DFT results

PBEsol predicts that Cs2LiGaH4F2 (C2/m) has a crystallographic density Dx of 4.031 g/cm3, a ⟨dNN⟩ of 2.047 Å, a unit cell dimension a of 10.62 Å, a lattice constant b of 6.020 Å, a cell parameter along the c axis of 4.957 Å and an angle between the a and c axes of the conventional cell of 90.87 degrees.